| crystal | space group | case | theory | calculated band gap [eV] |
|---|---|---|---|---|
| ScGaAlN3 | I4mm | at 7.5 GPa | MN12-L | 1.54 |